Calculations on a sheet of Tl2O (R-3m) (4 layers) with PBEsol+D3(BJ) yield a calculated energy gap of 0.69 eV. With MACE-MPA-0 (machine-learned potential), we obtain for a neutral Ba vacancy in HgBa2CuO4 (P4/mmm) (32-atom cell, from the pure elements) a defect formation energy of 6.12 eV. With PET-MAD-S 1.6 (machine-learned potential), we obtain for the V_Sb× defect in half-Heusler TaCoSb (24-atom simulation cell, with respect to the elemental phases) a defect formation energy of 0.72 eV. With PBEsol, we obtain for the (100) surface plane of platinum dialuminide (I4/mcm, tetragonal) (9.1 Å thick layer) (remark: doubtful) a DOS near E_F (about ±0.2 eV) of 0.442 states/eV per atom. Calculations on K3TlCl4 (Pm-3m, cubic) with PBE yield a hole effective mass (harmonic mean over directions) of 0.462 mₑ, a Hill shear modulus of 8.66 GPa, a modulus of elasticity (Hill average) of 22.23 GPa, a highest Gamma-point phonon wavenumber of the calculated cell of 129.0 cm⁻¹, an alloy formation enthalpy from the Fm-3m parent compounds KCl and TlCl of -3.32 meV atom⁻¹ and a polycrystalline Poisson's ratio ν (Hill average) of 0.284. With PBE, we obtain for the Mg_Ti defect in B27 titanium monosilicide (6.25% Mg doping) a DOS near E_F (about ±0.4 eV) of 0.426 states/eV per atom. Calculations on the (10-10) surface plane of 2H-silicon carbide (P63mc, hexagonal) (16.0 Å slab, dangling bonds saturated with H) with PBEsol yield a film thickness t between the outermost non-hydrogen atom centers of 14.20 Å and a minimum interatomic distance excluding H atoms of 1.876 Å. Calculations on InGa5AsP2Sb3 (Cm) with r2SCAN (remark: doubtful: it includes the strain energy of another functional's geometry) yield an alloy formation enthalpy from the Cm parent compounds InGa5As3Sb3 and InGa5P3Sb3 of -0.572 meV atom⁻¹. With PBEsol+D3(BJ), we obtain for Mg6S2Se3Te (P3m1) a calculated widest DOS gap near the Fermi level E_F of 1.340 eV and a calculated energy gap between occupied and unoccupied states of 1.340 eV. Calculations on an isolated sheet of WMoSe4 (Pmmn, orthorhombic) (number of layers: 3) with PBE+D3(BJ) yield a cleaving energy of 0.60 J/m^2. Calculations on the (110) surface plane of rock-salt calcium selenide (Fm-3m, cubic) (6.3 Å thick layer) with PBE yield an IP of 4.01 eV. With SevenNet-l3i5 (machine-learned potential), we obtain for Si3Sn2C (P321, trigonal) a Hill shear modulus of 20.33 GPa, a modulus of elasticity (Hill average) of 55.18 GPa, a highest Gamma-point phonon wavenumber of the calculated cell of 695.1 cm⁻¹, an alloy formation enthalpy from the P-6m2 parent compounds SiSn and SiC of 166.2 meV atom⁻¹, a polycrystalline Poisson's ratio ν (Hill average) of 0.357 and a speed of sound (longitudinal, polycrystalline) of 4.553 km/s. Calculations on ThCu2Si2 (I4/mmm, tetragonal) with r2SCAN yield a calculated energy gap of 0.00 eV. Calculations on Cd4Se2STe (Pmm2) with PBE yield an average volume per atom of 30.3 Å^3/atom. Calculations on Ga4AlP2N3 (Cm, monoclinic) with PBE yield a formation energy per atom of -0.37 eV/atom. With LDA, we obtain for an isolated sheet of In2TeSe (R3m, rhombohedral) (1L nanosheet) (remark: doubtful) an IP of 5.43 eV. Calculations on a neutral Si vacancy (next to 7 Co, 5 Ge and 1 Si) in Co2GeSi (P21) (32-atom cell) with PBE (remark: doubtful: the moment doesn't fit the electron count, so bands are partly filled on this k-mesh) yield a total magnetization of the cell of 3.636 μB and a maximum local spin moment of 0.367 μB. With LDA, we obtain for the (11-20) surface of NaKCl2 (R-3m) (10.6 Å film) (remark: doubtful: it includes the strain energy of another functional's geometry) a specific surface energy of 0.35 J/m^2. With LDA, we obtain for an isolated sheet of SnGePI an electron affinity χ of 4.40 eV. Calculations on the (001) surface plane of Ru2Rh (Cmcm, orthorhombic) (4.3 Å thick layer) with r2SCAN yield a calculated energy gap of 0.00 eV. Calculations on Se3S (Im-3m) with r2SCAN+D4 yield a formation energy per atom of 0.31 eV/atom. Calculations on Cd2SSe (P3m1, trigonal) with HSE06 yield a calculated widest DOS gap near the Fermi level E_F of 1.787 eV and a calculated energy gap between occupied and unoccupied states of 1.787 eV. Calculations on the (001) surface plane of W2MoSi6 (C222, orthorhombic) (6.6 Å thick layer) with PBEsol yield an E_vac − E_F of 4.39 eV. Calculations on an isolated sheet of PtSnMoSe6 (R3, rhombohedral) (1L nanosheet) with r2SCAN+rVV10 (remark: doubtful: it includes the strain energy of another functional's geometry) yield a formation energy per atom of -0.29 eV/atom.